Computed values

MACE-MPA-0 (machine-learned potential) run on CoCu in P3m1, no. 156 finished: energy relative to the ordered P63/mmc structure = -79.64 meV/atom
vdW-DF2 run on Li2FeO3 in Cmc2_1, no. 36 finished: maximum site-projected spin moment = 2.811 μB